Crystal & Space group & Case & Method & Remark & Result \\
\hline
B$_3$PAsSb & Imm2 & - & PBEsol+D3(BJ) & - & harmonic average of the effective mass of holes over crystal directions 0.239 m_0 \\
alpha-CaF$_2$ & - & -1% biaxial strain in the (001) plane & PBE & - & harmonic average of the effective mass of holes over crystal directions 1.997 m_0; total energy per atom referenced to zero strain 1.568 meV atom⁻¹; mean in-plane stress σ$_∥$ (positive = tensile) -1.789 GPa \\
villiaumite (NaF) & - & -2% uniaxial strain along [110] & PBEsol & - & harmonic average of the effective mass of holes over crystal directions 2.276 m_0; total energy per atom referenced to zero strain 1.193 meV atom⁻¹; longitudinal stress in uniaxial tension (+) or compression (−) -1.536 GPa \\
RhNaRb2F6 & Fm-3m & lattice fixed to that of K2NaRhF6 & SCAN & doubtful & harmonic average of the effective mass of holes over crystal directions 6.644 m_0 \\
Na$_2$HgO$_2$ & I4/mmm & - & PBEsol & doubtful & harmonic average of the effective mass of holes over crystal directions 1.844 m_0 \\
delafossite CuRhO$_2$ & R$\bar{3}$m & - & PBEsol & doubtful & harmonic average of the effective mass of holes over crystal directions 1.996 m_0 \\
CdZn$_2$Se$_2$Te & P3m1 & - & PBE+D3(BJ) & - & harmonic average of the effective mass of holes over crystal directions 0.189 m_0 \\
ScAlN$_2$ & R$\bar{3}$m & - & PBE & - & harmonic average of the effective mass of holes over crystal directions 0.484 m_0 \\